* hydroxylated (0001) surface of α-Al2O3 with OH coverages of 5.1 nm⁻² (terminal) and 5.1 nm⁻² (bridging), surface O atom (bonded to 3 Al; accepting an H bond from O; 2.3 Å below the adsorbate-free surface's top heavy atom) beside intact adsorbed EtOH, at a coverage of 0.73/nm²: r2SCAN on r2SCAN+rVV10 geometries (remark: a bond of the surface opens) ground-state partial charge on O from Bader analysis -1.63 e, Bader charge of O with the core hole (hole charge included) -0.94 e
* subsurface F interstitial in TiSi(210) (Si/Ti termination), axes b < c < a, 1.0 F atoms/nm², most stable site up to 2.15 Å deep: r2SCAN+rVV10 on rescaled rev-vdW-DF2 geometries (remark: the same calculation in rev-vdW-DF2 missed its lab check on pure metals; a host atom moved far off its site) absorption energy of fluorine with respect to gaseous HF minus half a molecule of H2 (negative values are exothermic) 1.31 eV, ΔE relative to on-surface F 2.88 eV
* the reaction Co(PF3)* → Co* + PF3* on Co/Si-terminated CoSi2(110): r2SCAN+rVV10//rev-vdW-DF2 (remark: this method puts whole depositions too far uphill) reaction energy relative to isolated adsorbed species, without coadsorbate interactions -0.12 eV
* copper dialuminide (CuAl2) [I4/mcm], H–vacancy complex (H_i–V_Al): PBEsol (remark: not checked against measurements) defect formation energy relative to the lowest-energy H site at the Cu-rich limit where a native defect becomes spontaneous 0.92 eV, defect formation energy relative to the lowest-energy H site at the Al-rich limit where a native defect becomes spontaneous 1.36 eV, formation energy relative to the most stable H site, at the midpoint of the chemical potential range 1.14 eV
* the reactant complex of the gas-phase abstraction Pt(CH3)2(cod) + Br → Pt(cyclo[CH2CH2CHCHCH2CHCHCH])(CH3)2 + HBr, doublet; cod: 1,5-cyclooctadiene: r2SCAN-D4//ωB97X-D3(BJ) (remark: not checked against measurements) enthalpy change from the free reactants at 298 K -116.6 kJ/mol
* fluorinated bixbyite In2O3(111), with 3.4 F per nm², reaction In* + F* + H2O(g) → In(OH)* + HF(g) at a top In atom (originally bonded to 3 O and 3 F), 1.78 nm² cell: r2SCAN+rVV10 (remark: not checked against measurements) energy of reaction for ligand uptake 0.14 eV
* a shorted capacitor of wurtzite AlN (0001) between Pt(111) electrodes, 8 cation planes thick, fcc Pt strained to fit the film, abrupt single-domain model, with 1/3 N removed and 1/3 O added for each outermost cation at its top interface, polarized away from the top interface, planes counted from the interface that the polarization points away from: r2SCAN+rVV10 (remark: not checked against measurements; an electrode reconstructed) average atoms-in-molecules (AIM) charge per cation in cation layer 7 2.40 e, average atoms-in-molecules (AIM) charge per cation in cation layer 8 2.35 e
* oxygen interstitial in a-InGaZnO4, at a site where it rests at charge 0 as a peroxide ion, with O bonded to Ga at 2.00 Å, Zn at 2.28 Å, and O bonded to Ga at 1.93 Å, Zn at 2.14 Å, In at 2.43 Å: HSE06 (relaxed in HSE06) (remark: a learned potential made the glass; not checked against measurements, and a related check on crystals missed; one site in one model) (0/-) CTL below the CBM 0.85 eV, (0/-) CTL above the VBM 1.57 eV